Sc3Mn2Zn in P4/mmm, No. 123 by DFT-r2SCAN (remark: doubtful) => lowest optical phonon frequency at Γ (imaginary shown as negative) 102.0 cm^-1
BaLaNO in R3m, +1.5% biaxial strain in the (10-10) plane by DFT-HSE06 => lowest optical phonon frequency at Γ (imaginary shown as negative) 51.74 cm^-1
ScNi5 in F-43m, No. 216, under biaxial strain of +1.6% in the (111) plane by PET-OMAD-S (machine-learned potential) => lowest optical phonon frequency at Γ (imaginary shown as negative) 96.26 cm^-1
Mg4LaCd in P4/mmm by DFT-r2SCAN => lowest optical phonon frequency at Γ (imaginary shown as negative) 66.27 cm^-1
Sn5GeSi3C in Cm, No. 8, under 1 GPa pressure by DFT-r2SCAN => lowest optical phonon frequency at Γ (imaginary shown as negative) 54.25 cm^-1
MgTeO4 in I-4 by DFT-PBEsol => lowest optical phonon frequency at Γ (imaginary shown as negative) 90.44 cm^-1, mean electronic dielectric constant ε_∞ 2.294, zero-frequency electronic refractive index (directional average) 1.515, birefringence (n_e − n_o) 0.012
SrRu2O6 in P-31m, No. 162, under biaxial strain of -1.5% in the (0001) plane by PET-MAD-S 1.6+D3(BJ) (machine-learned potential) => lowest optical phonon frequency at Γ (imaginary shown as negative) 100.8 cm^-1
beta-GaS in P63/mmc by optB88-vdW => lowest optical phonon frequency at Γ (imaginary shown as negative) 35.59 cm^-1
InAl3N2As2 in P3m1, at 5 GPa by DFT-PBEsol => lowest optical phonon frequency at Γ (imaginary shown as negative) 42.69 cm^-1
Ti2Mo2CN in Imm2 by MACE-MPA-0 (machine-learned potential) => lowest optical phonon frequency at Γ (imaginary shown as negative) 137.0 cm^-1
Ge5C in P-6m2 by GFN1-xTB (tight binding) => lowest optical phonon frequency at Γ (imaginary shown as negative) 33.75 cm^-1
In6As5Sb in P-4m2, No. 115 by DFT-PBEsol => lowest optical phonon frequency at Γ (imaginary shown as negative) 32.72 cm^-1, average lattice thermal conductivity at room temperature 11.66 W/(m K), lattice contribution to the thermal conductivity normal to the c axis at room temperature 12.60 W/(m K), mean phonon thermal conductivity κ_ph at room temperature, excluding phonon-isotope scattering 11.68 W/(m K)
Sn3S5Se in P31m, No. 157, under biaxial strain of -0.75% in the (0001) plane by PET-OMAD-S+D3(BJ) (machine-learned potential) => lowest optical phonon frequency at Γ (imaginary shown as negative) 59.86 cm^-1
LaSi2 in I41/amd, No. 141, keeping the YSi2 lattice by DFT-PBEsol => lowest optical phonon frequency at Γ (imaginary shown as negative) 126.8 cm^-1
Na3LuCl6 in R3, No. 146 by DFT-HSE06 => lowest optical phonon frequency at Γ (imaginary shown as negative) 74.72 cm^-1
RbReCl6 in R-3, No. 148, under biaxial strain of -1% in the (10-10) plane by DFT-PBEsol => lowest optical phonon frequency at Γ (imaginary shown as negative) 40.43 cm^-1
TiCrC2 in R3m, on the lattice of TiMoC2 by DFT-r2SCAN => lowest optical phonon frequency at Γ (imaginary shown as negative) 204.5 cm^-1
TiGe2 in I4/mmm, No. 139, keeping the WGe2 lattice by SOGGA11 => lowest optical phonon frequency at Γ (imaginary shown as negative) 148.7 cm^-1
TiCoSi in P4/nmm, No. 129, under 15 GPa pressure by DFT-PBEsol => lowest optical phonon frequency at Γ (imaginary shown as negative) 182.3 cm^-1
MoTeS4 in P2/m, No. 10, under biaxial strain of +3% in the (100) plane by rVV10 (remark: doubtful: it relaxed to a cell whose proportions differ from the given one's by over 8%) => lowest optical phonon frequency at Γ (imaginary shown as negative) 74.72 cm^-1
ScZrN2 in P4/mmm, No. 123, uniaxially strained by -1.5% along [110], zero transverse strain by optPBE-vdW => lowest optical phonon frequency at Γ (imaginary shown as negative) 235.2 cm^-1
Al7P3AsSb3 in R3m by PET-MAD-S 1.6+D3(BJ) (machine-learned potential) => lowest optical phonon frequency at Γ (imaginary shown as negative) 35.53 cm^-1, average lattice thermal conductivity at room temperature 21.89 W/(m K), lattice contribution to the thermal conductivity normal to the c axis at room temperature 26.99 W/(m K), lattice contribution to the c-axis thermal conductivity at room temperature 11.70 W/(m K), mean phonon thermal conductivity κ_ph at room temperature, excluding phonon-isotope scattering 22.10 W/(m K)
NiCu2 in P-3m1, No. 164 by DFT-PBEsol => lowest optical phonon frequency at Γ (imaginary shown as negative) 109.9 cm^-1
CdMg3Se4 in R-3m, No. 166 by DFT-r2SCAN => lowest optical phonon frequency at Γ (imaginary shown as negative) 63.05 cm^-1, mean electronic dielectric constant ε_∞ 6.526, zero-frequency electronic refractive index (directional average) 2.555, birefringence (n_e − n_o) -0.005
H3SBr in R3m, No. 160, -1.5% strain applied along the [1-100] axis by HSE06+D3 => lowest optical phonon frequency at Γ (imaginary shown as negative) 110.9 cm^-1
NaPbSb in P4/nmm, No. 129 by PET-OMat-S (machine-learned potential) => lowest optical phonon frequency at Γ (imaginary shown as negative) 35.66 cm^-1
Ti2ZrNi in P4/mmm by DFT-PBEsol => lowest optical phonon frequency at Γ (imaginary shown as negative) 131.3 cm^-1
NaCl-type SnSe, uniaxially strained by +2.4% along [110], zero transverse strain by PET-OMAD-S (machine-learned potential) => lowest optical phonon frequency at Γ (imaginary shown as negative) -39.62 cm^-1
CuHg2InSe4 in I-4, +1% biaxial strain in the (001) plane, other dimensions held by DFT-r2SCAN => lowest optical phonon frequency at Γ (imaginary shown as negative) 29.50 cm^-1
2H-InAs, -1% strain applied along the [11-20] axis by PET-MAD-S 1.6 (machine-learned potential) => lowest optical phonon frequency at Γ (imaginary shown as negative) 47.55 cm^-1
Cu3Zn5 in Cmmm by DFT-PBEsol => lowest optical phonon frequency at Γ (imaginary shown as negative) 85.38 cm^-1, EPC constant λ 0.263, electronic mean free path at room temperature 23.05 nm
PdSn in P63/mmc, No. 194 by SOGGA => lowest optical phonon frequency at Γ (imaginary shown as negative) 115.7 cm^-1